Simulation summary

1. BeCN₂ (P3₂21, no. 154): r2SCAN+rVV10 enthalpy of formation -0.3 eV/atom
2. SrAl4 (I4/mmm): r2SCAN enthalpy of formation -0.3 eV/atom